At the DFT (r2SCAN) level, the (0001) facet of LiBC (P6_3/mmc) shows a work function of 1.52 eV.